Calculated properties

- a-HfSiO4, C interstitial, mean of the sampled sites, Fermi energy at the valence band edge, relative to graphitic carbon: r2SCAN (remark: the same calculation in HSE06 failed its lab check; a learned potential made the glass) formation energy (charge +3) -0.59 eV, formation energy (charge +2) -0.62 eV, formation energy (charge +1) 2.11 eV, formation energy (charge 0) 4.24 eV, formation energy (charge -1) 7.18 eV, formation energy (charge -2) 10.36 eV